Simulation summary

DFT-r2SCAN predicts that Al1 C1 Nb1 Ti1 [P-3m1] has a lattice parameter along the a axis of 3.079 Å and a lattice constant c of 13.86 Å.
r2SCAN+rVV10 predicts that Ba1 Pb1 Se6 V2 [P-6m2] has a magnetic moment per atom of 0.20 μ_B/atom.
SCAN gives neutral Cu_i in Al1 As1 [I-4m2] (+1.5% biaxial (001) strain, 32-atom supercell, As-rich conditions) (remark: doubtful: it includes the strain energy of another functional's geometry) an E_form of 2.17 eV.
DFT (LDA) gives the (100) surface of Te8Se [C2] (7.4 Å film) an E_vac − E_VBM of 5.09 eV.
HSE06@PBE predicts that a thin film exposing the (0001) face of Al2 O3 (around 13 angstroms thick, outermost aluminum swapped out for indium) has an E_vac − E_VBM of 5.75 eV.
DFT-PBE predicts that As3 Ga2 In3 Sb2 [R3m] has an elastic constant C44 of 22.08 GPa, an isotropic Poisson ratio (VRH) of 0.272, a Vickers hardness HV from an empirical formula of 3.717 GPa, a polycrystalline longitudinal sound velocity of 3.852 km s⁻¹, a transverse acoustic velocity vT in polycrystalline form of 2.156 km s⁻¹ and a θD from the mean sound velocity of 230.3 K.
PBE0 gives Al2 As2 Ga1 Sb1 [P3m1] a computed widest band gap in the vicinity of the Fermi level of 1.503 eV and a computed energy gap between occupied and unoccupied states of 1.503 eV.
DFT-PBE predicts that Al2 In2 Sr1 (100) [Imm2] (9.4-Å-thick slab) has a computed band gap of 0.00 eV.
PBEsol+D3 predicts that neutral O_i in wurtzite MgO [P63mc] (36-atom host supercell, Mg-rich regime) (remark: doubtful: it includes the strain energy of another functional's geometry) has an E_form of 6.73 eV.
optB88-vdW predicts that In2 N5 Sc3 [C2/m] has a computed widest band gap in the vicinity of the Fermi level of 1.229 eV and a computed energy gap between occupied and unoccupied states of 1.229 eV.
rev-vdW-DF2 gives 2H graphite (C) a lattice parameter along the a axis of 2.468 Å, a lattice constant c of 6.620 Å, a mass density of 2.284 g cm⁻³, a mean NN distance of 1.425 Å and a mean interlayer spacing ⟨d⟩ of 3.310 Å. In experiments on C (P63/mmc), a = 2.461, c = 6.703 Å (graphite) and the density is 3.52 g/cm³ (hexagonal diamond (lonsdaleite, 2H), theoretical density from lattice constants).
DFT-r2SCAN predicts that Fe3 Re1 (0001) [P63/mmc] (4.0-Å-thick slab) (remark: doubtful) has a work function Φ of 5.08 eV.
DFT-r2SCAN predicts that Mo2 W1 (110) [I4/mmm] (4.4-Å-thick slab) has a work function Φ of 4.49 eV.
DFT-PBEsol gives rock-salt PbSe (110) (11.0-Å-thick slab) (remark: doubtful: it includes the strain energy of another functional's geometry) an E_surf of 0.54 J/m2.
DFT-r2SCAN predicts that Si5C4Ge [Cm] has a lattice parameter along the a axis of 10.77 Å, a b-axis length of 3.175 Å, a lattice constant c of 7.999 Å and a lattice angle β of the conventional cell of 119.2 degrees.
DFT-PBEsol gives neutral Va_Te (site 2 of 6) in Cd1 Te2 Zn1 [P3m1] (36-atom supercell) a computed widest band gap in the vicinity of the Fermi level of 0.998 eV and a computed energy gap between occupied and unoccupied states of 0.998 eV.